With MACE-MPA-0 (machine-learned potential), we obtain for Tl2LiCrH6 [P-3m1] an elastic stiffness constant C44 of 0.60 GPa and a VRH Poisson's ratio of 0.205.
With rigid-ion Morse (force field), we obtain for rhombohedral MgSc2SnO6 (magnesium scandium tin oxide) [R3] an elastic stiffness constant C44 of 88.85 GPa, a VRH Poisson's ratio of 0.289, a longitudinal sound velocity vl (polycrystalline) of 7.919 km/s, a polycrystalline transverse sound velocity of 4.310 km/s and a Debye temperature ΘD from the average sound velocity of 632.5 K.